DFT results

r2SCAN predicts that the (100) facet of B19 WIr (film 8.9 angstroms in thickness) has a surface formation energy of 2.81 J m⁻².

LDA predicts that ordered Ga₀.₆Al₀.₄P₀.₂As₀.₈ (R3m) (remark: doubtful: it includes the strain energy of another functional's geometry) has a formation energy per atom of -0.40 eV/atom.